Simulation summary

formula  space group  method  theoretical band gap [eV]
ScBi3Se6  P21/m  HISS+SOC  0.61